Simulation summary

crystal; space group; system; theory; result
Hf₄Ir₂In₅; P2/m; -; DFT-r2SCAN; "work of adhesion to GaN(101̄0) (r2SCAN) 1.83 J/m^2; r2SCAN wetting ratio Wa/Wc on GaN(101̄0) substrates 0.72"
Sc₆In₂B; Fm3̄m; partner: GaN(10-10), face: (1 1 1); DFT-r2SCAN; work of adhesion to GaN(101̄0) (r2SCAN) 2.61 J/m^2
Sc₆Mg₂N; Fm3̄m; -; DFT-r2SCAN; "work of adhesion to GaN(101̄0) (r2SCAN) 2.83 J/m^2; interface energy with GaN(101̄0) (r2SCAN) 0.5 J/m^2; r2SCAN wetting ratio Wa/Wc on GaN(101̄0) substrates 0.96"